Calculations on Zr_Hf–H_i in monoclinic HfO2 (M_tot = 1 μ_B at q = 0, M_tot = 0 μ_B at q = -1, metastable state at q = -1) with DD-r²SCAN (remark: one charge is never the lowest (negative U); a lower electronic state was found; such barriers missed their lab check, and real ones can be far lower) yield a classical capture barrier from the configuration-coordinate curves (electron capture at charge 0) of 0.03 eV and a Marcus capture barrier (electron capture at charge 0) of 0.04 eV.

With BEEF-vdW on rescaled rev-vdW-DF2 geometries, we obtain for a single W_Si defect 1.9 Å beneath the Si-terminated NbSi2(10-12) surface (remark: the same calculation in rev-vdW-DF2 missed its lab check on pure metals) a substitution energy (W taken from solid W, Si returned to solid Si) of 2.09 eV and a segregation energy (from the like site 4.1 Å deep, negative if this site is favored) of -0.32 eV.